Relaxed structures from a DFT study of Ta on Ti's site in TiO2 (P42/mnm)

They can include metastable forms and reference structures, such as a clean host or a free molecule. Learned potentials proposed many of the starting structures, and made any amorphous part.

A periodic cell (O96TaTi47, net moment 1 μB), relaxed in HSE06:
144
Lattice="0 9.1924 8.8595 9.1924 0 -8.8595 0 9.1924 -8.8595" pbc="T T T"
O 7.803 7.804 -14.757
O 8.306 5.489 -13.289
O 5.488 8.306 -13.292
O 8.309 10.098 -13.293
Ti 6.885 6.896 -13.19
Ti 9.185 4.639 -11.799
O 7.795 7.795 -11.828
Ti 4.625 9.217 -11.782
O 6.006 10.591 -11.807
O 7.785 12.391 -11.816
O 8.301 5.486 -10.335
O 5.485 8.304 -10.334
O 3.703 10.086 -10.335
O 8.31 10.103 -10.348
Ti 6.911 11.425 -10.332
O 5.479 12.891 -10.333
O 8.303 14.678 -10.336
Ti 6.888 6.903 -10.247
O 7.785 3.195 -8.861
O 5.965 5.965 -8.929
O 3.195 7.785 -8.861
O 7.824 7.825 -8.93
O 1.406 10.6 -8.854
O 6.01 10.599 -8.86
O 3.19 12.384 -8.854
O 7.794 12.386 -8.858
Ti 9.18 13.725 -8.884
Ti 9.134 4.542 -8.847
Ti 4.615 4.586 -8.841
Ti 4.543 9.159 -8.849
O 8.297 0.901 -7.38
Ti 6.879 2.248 -7.376
O 5.483 3.704 -7.383
O 3.705 5.483 -7.384
O 8.31 5.477 -7.384
Ti 2.233 6.912 -7.38
Ti 6.896 6.895 -7.383
O 0.899 8.299 -7.386
O 5.477 8.312 -7.382
O 3.698 10.091 -7.383
O 8.307 10.084 -7.383
Ti 2.307 11.494 -7.384
Ti 6.834 11.516 -7.384
O 5.49 12.89 -7.386
O 8.306 14.675 -7.385
Ta 6.902 16.09 -7.383
O 5.995 1.405 -5.911
O 3.187 3.187 -5.902
O 7.782 3.196 -5.903
Ti 4.572 4.624 -5.925
O 1.402 5.999 -5.913
O 3.192 7.784 -5.905
Ti 0.001 9.248 -5.88
Ti 4.629 9.222 -5.911
Ti 9.165 9.214 -5.925
O 1.407 10.6 -5.91
O 6.004 10.597 -5.909
O 3.191 12.384 -5.912
O 7.79 12.388 -5.906
Ti 4.545 13.79 -5.881
O 5.988 15.181 -5.896
O 5.966 5.966 -5.837
O 7.824 7.825 -5.837
Ti 6.897 6.89 -4.52
O 3.704 0.899 -4.426
Ti 6.932 2.37 -4.424
O 0.898 3.706 -4.428
O 5.481 3.689 -4.415
O 3.688 5.482 -4.419
O 8.306 5.49 -4.43
Ti 2.36 6.944 -4.428
O 0.903 8.311 -4.431
O 5.489 8.307 -4.432
O 3.705 10.09 -4.431
O 8.313 10.107 -4.419
Ti 2.299 11.482 -4.404
Ti 6.959 11.534 -4.428
O 0.897 12.898 -4.432
O 5.483 12.891 -4.431
O 3.696 14.676 -4.434
Ti 4.613 4.578 -2.966
O 3.199 7.784 -2.958
Ti 4.626 9.197 -2.966
O 1.41 10.601 -2.96
O 6.007 10.591 -2.952
O 3.19 12.381 -2.959
O 7.784 12.39 -2.953
Ti 0.009 13.829 -2.969
O 1.4 15.198 -2.952
O 5.995 15.188 -2.969
O 3.199 16.976 -2.953
O 3.189 3.191 -2.946
O 1.399 6.005 -2.947
O 5.995 5.996 -2.938
O 7.796 7.796 -2.937
Ti 0.021 9.168 -2.945
Ti 4.615 13.757 -2.948
Ti 6.895 6.901 -1.577
Ti 2.283 2.324 -1.504
O 0.894 3.702 -1.475
O 3.692 5.483 -1.472
Ti 2.275 6.846 -1.476
O 0.91 8.309 -1.49
O 5.484 8.302 -1.477
O 3.701 10.086 -1.48
O 8.305 10.096 -1.473
Ti 6.876 11.441 -1.476
Ti 2.296 11.492 -1.462
O 0.895 12.894 -1.479
O 5.479 12.877 -1.489
O 3.686 14.67 -1.488
Ti 2.318 16.019 -1.475
O 0.9 17.504 -1.474
Ti 0.045 0.022 -0.028
Ti 4.587 4.566 -0.032
O 1.406 6.01 0
O 5.986 5.988 -0.009
O 3.194 7.793 0.002
O 7.801 7.803 -0.011
Ti 0.013 9.178 0.021
Ti 4.518 9.166 -0.02
O 1.411 10.602 -0.006
O 6.002 10.598 0.001
O 3.187 12.378 -0.006
O 1.406 15.193 0.001
O 0.897 3.698 1.477
O 3.694 5.491 1.48
Ti 2.291 6.849 1.481
O 0.892 8.305 1.477
O 5.483 8.306 1.477
O 3.698 10.089 1.476
Ti 2.308 11.487 1.475
O 0.897 12.892 1.477
Ti 0.034 4.607 2.947
O 1.401 6.006 2.951
O 3.192 7.794 2.955
Ti 4.596 9.229 2.987
O 1.412 10.604 2.96
Ti 0.058 13.783 2.976
Ti 2.335 6.964 4.437
O 0.913 8.313 4.445
Ti 2.295 11.488 4.413
Ti 0.024 9.177 5.898
O 1.409 10.603 5.912

A periodic cell (O96TaTi47, charge +1), relaxed in HSE06:
144
Lattice="0 9.1924 8.8595 9.1924 0 -8.8595 0 9.1924 -8.8595" pbc="T T T"
O 7.78 7.784 -14.768
O 8.3 5.492 -13.291
Ti 6.957 6.932 -13.286
O 5.491 8.301 -13.289
O 8.3 10.086 -13.283
O 7.791 7.787 -11.814
Ti 4.64 9.173 -11.818
Ti 9.188 9.19 -11.768
O 6.002 10.597 -11.816
O 7.785 12.386 -11.809
Ti 9.177 13.825 -11.812
O 8.298 5.487 -10.337
Ti 6.897 6.803 -10.337
O 5.49 8.299 -10.336
O 3.708 10.092 -10.336
O 8.3 10.083 -10.335
Ti 6.935 11.555 -10.332
O 5.49 12.898 -10.336
O 8.3 14.685 -10.336
O 7.786 3.189 -8.862
O 6.003 5.995 -8.859
O 3.193 7.784 -8.862
O 7.789 7.784 -8.858
Ti 9.135 9.136 -8.859
Ti 4.657 9.18 -8.856
O 1.411 10.598 -8.86
O 6.004 10.595 -8.856
O 3.197 12.384 -8.858
O 7.782 12.384 -8.86
Ti 9.188 13.862 -8.856
O 8.287 0.905 -7.365
Ti 6.847 2.303 -7.374
O 5.484 3.703 -7.382
O 3.703 5.484 -7.382
O 8.295 5.485 -7.382
Ti 2.304 6.847 -7.372
Ti 6.905 6.824 -7.385
O 0.904 8.287 -7.364
O 5.486 8.296 -7.383
O 3.705 10.089 -7.383
O 8.298 10.081 -7.383
Ti 2.376 11.487 -7.366
Ti 6.859 11.485 -7.388
O 5.487 12.895 -7.382
O 8.297 14.681 -7.382
Ti 6.835 16.112 -7.357
O 5.998 1.414 -5.903
O 3.189 3.191 -5.903
O 7.783 3.196 -5.905
Ti 9.156 4.532 -5.905
Ti 4.621 4.62 -5.894
O 1.414 5.999 -5.902
O 5.999 5.997 -5.909
O 3.197 7.782 -5.906
O 7.789 7.787 -5.907
Ti 4.564 9.125 -5.902
O 1.404 10.594 -5.911
O 6.003 10.6 -5.906
O 3.194 12.383 -5.905
O 7.785 12.385 -5.908
Ti 9.124 13.75 -5.906
Ti 4.624 13.816 -5.904
O 5.996 15.191 -5.909
Ti 0.051 9.243 -5.826
Ti 2.337 2.325 -4.457
Ti 6.849 2.263 -4.424
O 5.487 3.706 -4.427
O 3.706 5.487 -4.427
O 8.301 5.492 -4.429
Ti 2.262 6.849 -4.423
Ti 6.943 6.957 -4.432
O 0.894 8.3 -4.423
O 5.492 8.302 -4.43
O 3.699 10.083 -4.43
O 8.3 10.086 -4.436
Ti 2.314 11.529 -4.406
Ti 6.847 11.453 -4.431
O 0.891 12.891 -4.431
O 5.486 12.898 -4.432
O 3.705 14.679 -4.432
Ti 2.261 16.039 -4.43
O 3.195 3.191 -2.955
Ti 0.038 4.581 -2.953
Ti 4.617 4.62 -2.955
O 1.406 5.999 -2.957
O 7.781 7.787 -2.952
Ti 4.576 9.232 -2.957
O 1.402 10.599 -2.952
O 5.995 10.604 -2.96
O 3.189 12.387 -2.958
O 7.783 12.389 -2.953
Ti 4.603 13.795 -2.965
O 1.41 15.189 -2.96
O 6 15.188 -2.951
O 3.198 16.974 -2.953
O 5.996 6.001 -2.95
O 3.191 7.788 -2.949
Ti 2.376 2.272 -1.499
O 0.899 3.708 -1.477
O 3.705 5.49 -1.476
Ti 2.359 6.938 -1.471
Ti 6.819 6.916 -1.501
O 0.891 8.301 -1.475
O 5.491 8.3 -1.475
O 3.704 10.087 -1.476
O 8.288 10.098 -1.494
Ti 2.216 11.502 -1.471
Ti 6.925 11.569 -1.483
O 0.892 12.897 -1.477
O 5.485 12.897 -1.476
O 3.706 14.679 -1.476
Ti 2.378 16.117 -1.482
O 0.905 17.48 -1.494
Ti 0.064 4.581 0.001
Ti 4.604 4.606 -0.003
O 1.406 6 0.004
O 5.992 5.998 -0.001
O 3.188 7.786 -0.001
O 7.781 7.785 0.002
Ti 4.594 9.261 0.002
O 1.404 10.604 0
O 5.997 10.601 0.005
O 3.19 12.389 0.001
Ti 4.546 13.738 -0.002
O 1.404 15.195 0.005
O 0.896 3.704 1.477
O 3.702 5.488 1.477
Ti 2.291 6.86 1.474
O 0.889 8.3 1.476
O 5.488 8.297 1.476
O 3.7 10.084 1.477
Ti 2.236 11.507 1.47
O 0.89 12.893 1.477
Ti 0.01 9.203 2.905
O 1.408 6.003 2.953
O 3.191 7.787 2.951
Ti 4.523 9.159 2.957
O 1.402 10.597 2.953
O 0.893 8.3 4.424
O 3.7 10.083 4.43
O 0.891 12.892 4.431
Ti 0.045 9.237 5.824
O 1.405 10.593 5.914
Ta -0.001 9.191 8.859

A periodic cell (O96TaTi47, charge +1), relaxed in HSE06:
144
Lattice="0 9.1924 8.8595 9.1924 0 -8.8595 0 9.1924 -8.8595" pbc="T T T"
O 7.8 7.8 -14.751
Ti 9.181 9.258 -14.756
O 8.304 5.49 -13.288
O 5.491 8.303 -13.294
O 8.307 10.093 -13.29
Ti 6.86 6.914 -13.212
Ti 9.169 4.664 -11.807
O 7.786 7.789 -11.81
Ti 4.601 9.239 -11.786
O 6.002 10.594 -11.81
O 7.788 12.383 -11.815
O 8.297 5.49 -10.335
Ti 6.876 6.924 -10.295
O 5.49 8.299 -10.336
O 3.704 10.084 -10.337
O 8.3 10.085 -10.336
Ti 6.906 11.425 -10.335
O 5.481 12.892 -10.34
O 8.3 14.678 -10.338
O 7.79 3.192 -8.862
Ti 9.14 4.54 -8.854
Ti 4.612 4.583 -8.853
O 6.002 6.002 -8.861
O 3.194 7.788 -8.861
O 7.785 7.785 -8.861
Ti 0.047 9.213 -8.877
Ti 4.541 9.151 -8.852
O 6.005 10.6 -8.86
O 7.793 12.385 -8.861
Ti 9.164 13.715 -8.882
O 8.3 0.893 -7.381
Ti 6.844 2.268 -7.381
O 5.486 3.703 -7.387
O 3.706 5.485 -7.383
O 8.298 5.489 -7.388
Ti 2.231 6.894 -7.381
Ti 6.942 6.865 -7.386
O 0.893 8.299 -7.388
O 5.487 8.3 -7.383
O 3.7 10.086 -7.384
O 8.303 10.083 -7.383
Ti 2.328 11.473 -7.386
Ti 6.828 11.496 -7.38
O 5.488 12.894 -7.387
O 8.303 14.675 -7.387
Ta 6.9 16.091 -7.385
O 5.994 1.404 -5.913
O 3.19 3.192 -5.908
O 7.788 3.193 -5.905
Ti 4.547 4.622 -5.918
O 1.4 5.999 -5.913
O 6.006 6 -5.908
O 3.192 7.788 -5.905
O 7.789 7.784 -5.908
Ti 4.651 9.177 -5.918
Ti 9.162 9.238 -5.917
O 1.41 10.598 -5.908
O 6 10.597 -5.911
O 3.192 12.38 -5.91
O 7.788 12.387 -5.905
Ti 4.528 13.8 -5.899
O 5.991 15.183 -5.89
Ti 6.907 6.86 -4.476
O 3.703 0.899 -4.429
Ti 6.947 2.363 -4.424
O 0.897 3.704 -4.433
O 5.49 3.704 -4.428
O 3.706 5.489 -4.434
O 8.302 5.492 -4.43
Ti 2.353 6.959 -4.425
O 0.9 8.308 -4.425
O 5.495 8.299 -4.433
O 3.705 10.088 -4.429
O 8.303 10.087 -4.433
Ti 2.331 11.441 -4.417
Ti 6.944 11.551 -4.431
O 0.896 12.899 -4.433
O 5.486 12.893 -4.425
O 3.7 14.677 -4.431
O 3.188 3.191 -2.955
Ti 4.612 4.551 -2.968
O 6.004 6.001 -2.959
O 3.195 7.784 -2.956
O 7.79 7.787 -2.956
Ti 4.642 9.206 -2.959
O 1.41 10.598 -2.953
O 6.004 10.592 -2.95
O 3.192 12.38 -2.952
O 7.788 12.386 -2.956
Ti 4.62 13.747 -2.95
Ti 0.019 13.833 -2.964
O 6 15.196 -2.951
O 3.195 16.979 -2.957
O 1.403 6 -2.95
Ti 0.035 9.164 -2.949
O 1.405 15.192 -2.95
Ti 6.892 6.898 -1.559
Ti 2.264 2.337 -1.495
O 0.894 3.7 -1.475
O 3.697 5.482 -1.478
Ti 2.3 6.829 -1.478
O 0.892 8.3 -1.478
O 5.487 8.298 -1.479
O 3.702 10.085 -1.48
O 8.305 10.09 -1.478
Ti 6.906 11.429 -1.475
Ti 2.298 11.502 -1.479
O 0.896 12.892 -1.478
O 5.487 12.896 -1.478
O 3.703 14.679 -1.477
Ti 2.317 16.024 -1.472
O 0.897 17.5 -1.481
O 1.408 1.406 0
O 3.19 3.188 0
Ti 4.585 4.563 -0.02
O 1.408 6.003 0
O 5.989 5.989 -0.017
O 3.194 7.791 -0.002
O 7.799 7.799 -0.019
Ti 0.036 9.204 0.007
Ti 4.508 9.163 -0.02
O 1.406 10.597 -0.003
O 6.004 10.598 -0.001
O 3.191 12.382 -0.003
O 1.408 15.194 -0.001
O 0.895 3.698 1.475
O 3.701 5.487 1.478
Ti 2.248 6.869 1.482
O 0.891 8.301 1.473
O 5.483 8.302 1.477
O 3.697 10.089 1.475
Ti 2.313 11.498 1.474
O 0.897 12.89 1.476
O 1.403 6.001 2.947
Ti 0.059 4.564 2.96
O 3.191 7.793 2.955
Ti 4.593 9.231 2.98
O 1.406 10.6 2.954
Ti 0.054 13.781 2.974
Ti 2.346 6.957 4.432
O 0.896 8.302 4.433
Ti 2.272 11.491 4.424
Ti 0.03 9.161 5.894
O 1.406 10.602 5.903
